Calculated properties

Task: estimate the hybrid DFT (HSE06) result for the monoclinic MnFe2Pt8 (100) surface [C2/m, monoclinic] (film thickness 13.3 Å).
Answer: net magnetic moment μ 1.27 μB per atom

Q: What does DFT (PBEsol) give for the tetragonal Fe8Pt (100) surface [I4/mmm, tetragonal] (film thickness 17.1 Å)?
A: The net magnetic moment μ is 2.34 μB per atom.

Q: What does DFT-LDA give for the (11-20) surface of CoPd2Ni [R3m] (4.0 Å film)?
A: The net magnetic moment μ is 0.85 μB per atom.

Task: estimate the HISS result for the trigonal RuTlTeO6 (11-20) surface [P312, trigonal] (film thickness 10.5 Å).
Answer: net magnetic moment μ 0.00 μB per atom

Q: What does DFT (PBEsol) give for the tetragonal ScHfCo2 (110) surface [P4/mmm, tetragonal] (film thickness 6.6 Å)?
A: The net magnetic moment μ is 0.00 μB per atom.

As measured, CoPd3 (phase not stated) has a saturation moment per atom of 0.85 μB (extrapolated to 0 K and infinite field, magnetic induction).
Q: What does WC give for tetragonal CoPd3 [I4/mmm, tetragonal]?
A: The net magnetic moment μ is 0.73 μB per atom.

Task: estimate the DFT (r2SCAN) result for the wolframite-type NiMoO4 (001) surface (film thickness 9.7 Å) (remark: not the ground state).
Answer: net magnetic moment μ 0.33 μB per atom

Task: estimate the DFT (r2SCAN) result for a (010) film of Ni5Si (about 11 Å thick, with Pt for the outermost Ni).
Answer: net magnetic moment μ 0.27 μB per atom